Calculated properties

Crystal, Space group, Case, Functional, Result
ordered PtSi₀.₂₅Ge₀.₇₅, No. 6, under biaxial strain of +3% in the (001) plane, LDA+SOC, D(E) averaged from about 0.2 eV below to about 0.2 eV above E_F 0.279 states/eV per atom
1T-TaS2, P-3m1, "+1% uniaxial strain along [1-100], other dimensions held", LDA, D(E) averaged from about 0.2 eV below to about 0.2 eV above E_F 0.489 states/eV per atom; mean magnitude of the group velocity on the Fermi surface 5.388 10⁵ m/s; E_strain 1.196 meV/atom; longitudinal stress in uniaxial tension (+) or compression (−) 1.869 GPa
GePb₃C₃Sn, No. 160, -, PBE, mean atomic volume 22 Å³/atom
YRbOSe, No. 25, -, PBEsol, D_calc 3.789 g/cc; average nearest-neighbor distance 2.464 Å; unit-cell edge length a 3.766 Å; unit cell dimension b 4.619 Å; lattice parameter c 6.786 Å; Se-site bond length averaged over the 2 nearest neighbours 2.717 Å
Mn₂K₃Cl₇, No. 139, -, LDA, mean atomic volume 24 Å³/atom
MoSiC₂, No. 115, -, PBE, formation energy 0.4 eV/atom
AlZnPt₆, No. 123, -, WC, D(E) averaged from about 0.2 eV below to about 0.2 eV above E_F 0.743 states/eV per atom
ordered Cs₀.₅Rb₀.₅H, No. 123, -, WC, electron effective mass 0.48 m_0